First-principles data

When the (110) Mn5Ta4Ti surface [#123] (slab thickness = 6.4 Å) is calculated with DFT (PBEsol), the avg. NN distance rNN is 2.558 Å, the slab thickness between the outermost nuclei is 4.367 Å and the minimum distance between any two atoms is 2.505 Å.